Simulation summary

compound & space group & theory & remark & energy relative to the composition-weighted average of GdPdSn and GdPdCd in their P$\bar{6}$2m forms [meV/atom] \\
\hline
Cd1 Gd3 Pd3 Sn2 & Amm2 & PBEsol & doubtful & 9.508 \\